orthorhombic HO2Sc (space group Cmc21, #36), under an applied pressure of 2 GPa | r2SCAN+rVV10 | calculated minimum vertical band gap 4.974 eV